transition-state theory on r²SCAN+rVV10 predicts that the reaction TaCl5 → TaCl4* + Cl* (dissociative adsorption) on uncovered TiN(100) surface (slab model with a 1.16 nm² lateral cell) (remark: this method missed its lab check on barriers) has a log10 of the surface reaction rate constant in s⁻¹, starting from the adsorbed state, at 100 °C of -1.2, a log10 of the surface reaction rate constant in s⁻¹, starting from the adsorbed state, at 200 °C of 1.7, a log10 of the surface reaction rate constant in s⁻¹, starting from the adsorbed state, at 300 °C of 3.7 and a log10 of the surface reaction rate constant in s⁻¹, starting from the adsorbed state, at 400 °C of 5.0.
DD-PBE0 gives a single H trapped at an O vacancy in amorphous In–Si–O with an In:Si cation ratio of 14:1 (E_F at the conduction band edge, referenced to half the total energies of O2 and H2) (remark: a learned potential made the glass; not checked against measurements) a site-to-site standard deviation of the formation energy in charge state +1 of 0.49 eV.
PBEsol on r²SCAN geometries gives Nb migration by the vacancy mechanism in ZrSi2 (Cmcm) (on Zr's site, paired with a vacancy of Zr, axes c < a < b) (remark: not checked against measurements) an E_b(solute–vacancy), with E_b > 0 for attraction of 0.24 eV.
ωB97M-V/SMD//B3LYP-D4 gives hydrolytic scission of the Si–C bond of Si(OH)F2–CH3, a molecular model of low-k organosilicate glass, promoted by ethylenediamine (EDA) in water (explicit solvation by 3 further H2O, 1 mol dm⁻³ etchant, by an associative mechanism) (remark: this method missed its lab check) a gas-phase electronic contribution to the activation free energy at 25 °C of 127.8 kJ/mol, a continuum solvation term of the activation Gibbs energy ΔG‡ at 25 °C of 26.3 kJ/mol, a zero-point correction to the Gibbs free energy barrier at 25 °C of -12.9 kJ/mol, a thermal enthalpy component of the free energy barrier at 25 °C of -2.1 kJ/mol and a −TΔS contribution to ΔG‡ at 25 °C of 4.3 kJ/mol.